Simulation summary

We ran DFT (r2SCAN) on Ti at the Cu Σ3 (112)[1-10] symmetric tilt GB (fcc) (substituting on the most compressed Cu site, one solute atom per 0.63 nm²) (remark: this method missed its lab check) and found that its segregation energy from a substitutional site in bulk Cu (negative if bound) is 0.33 eV.